First-principles data

compound; symmetry; method; result
6H-CdI2; P-3m1; r2SCAN+rVV10; "number of 4d electrons per cadmium atom in filled states 10; VBM-referenced center of mass of the occupied Cd 4d partial DOS -7.71 eV; number of 5p electrons per iodine atom in filled states 5.5; VBM-referenced center of mass of the occupied I 5p partial DOS -1.47 eV"
C6H10Cl2CuN14; P21/c; r2SCAN+rVV10; "number of 3d electrons per copper atom in filled states 9.3; VBM-referenced center of mass of the occupied Cu 3d partial DOS -2.42 eV; number of 2p electrons per carbon atom in filled states 2.7; VBM-referenced center of mass of the occupied C 2p partial DOS -6.29 eV; number of 2p electrons per nitrogen atom in filled states 2.9; VBM-referenced center of mass of the occupied N 2p partial DOS -5.30 eV"
Ba3In2Sn4; C2/m; r2SCAN meta-GGA; "number of 5p electrons per barium atom in filled states 6.0; occupied Ba 5p band center relative to the Fermi level -14.26 eV; number of 5s electrons per indium atom in filled states 1.2; occupied In 5s band center relative to the Fermi level -5.87 eV; number of 5p electrons per indium atom in filled states 2.2; occupied In 5p band center relative to the Fermi level -3.29 eV"
In2 Pt9 Sb1; P4/mmm; r2SCAN meta-GGA; "number of 5s electrons per antimony atom in filled states 1.7; occupied Sb 5s band center relative to the Fermi level -10.20 eV; number of 5p electrons per antimony atom in filled states 2.9; occupied Sb 5p band center relative to the Fermi level -5.96 eV"